Simulation summary

- Ba$_{2}$PtP$_{3}$ (space group P2$_{1}$/c): r²SCAN+rVV10 N_5d(E$_{F}$) of Ba in states/(eV·Ba atom) 0.31, N_5d(E$_{F}$) of Pt in states/(eV·Pt atom) 0.41, N_3p(E$_{F}$) of P in states/(eV·P atom) 0.44
- Na$_{2}$AgNiBr$_{6}$ (space group P1): r²SCAN+U+rVV10 m$_{e}$* at 7° from c 0.71 m_e, effective electron mass at 7° to the a direction 1.2 m_e, effective mass of electrons normal to the (010) plane 39 m_e